Calculated properties

the reaction (Cp)* → cyclo[CCHCHCHCH]* + H* on Si-terminated NiSi2(111) precovered with 7.8 O per nm², 1.15 nm² cell; harmonic transition-state theory on optB88-vdW//rev-vdW-DF2 (remark: the same calculation in rev-vdW-DF2 missed its lab check on clean surfaces' barriers; the surface itself rearranges; the layer rearranges into a lower form than its reference; the layer has a lower arrangement that the search missed; counts from the reactant's rearranged layer; the search may have missed a lower arrangement of the layer; may include a further rebuilding of the surface; may be too fast, as any rise to the separated fragments isn't counted); log10 of the forward rate constant in s⁻¹ (200 °C) -1.3; log10 of the forward rate constant in s⁻¹ (300 °C) 1.3; log10 of the forward rate constant in s⁻¹ (400 °C) 3.1
the reaction Mo(N(CH3)2)4* → Mo(N(CH3)2)3* + N(CH3)2* on Mo(321) precovered with 7.2 C per nm², 1.67 nm² cell; harmonic transition-state theory on rev-vdW-DF2 (remark: this method missed its lab check on clean surfaces' barriers; the surface itself rearranges; an adsorbed state may be short-lived); log10 of the forward rate constant in s⁻¹ (200 °C) 11.9; log10 of the forward rate constant in s⁻¹ (300 °C) 12.2; log10 of the forward rate constant in s⁻¹ (400 °C) 12.3